LAK on r2SCAN geometries predicts that an O atom (bonded to 2 In and 2 Ga; 3.99 Å from the defect) at interstitial H (charge +1; as a hydroxyl; nearest metals Ga at 2.5 Å, In at 2.6 Å, In at 2.6 Å, In at 2.9 Å and In at 2.9 Å) in a-In-Ga-O (cation ratio In:Ga = 1:2) (remark: such values missed their lab check; a learned potential made the glass; includes a lasting rearrangement of the glass) has a NQCC C_Q for ¹⁷O of 2.70 MHz.